At the DFT (PBEsol) level, NiHfY (space group P4/nmm, #129) shows a heat of formation of -0.3 eV per atom. According to r2SCAN meta-GGA, RaS2 (space group C2/c) (remark: doubtful: it includes the strain energy of another functional's geometry) has a heat of formation of -1.6 eV per atom.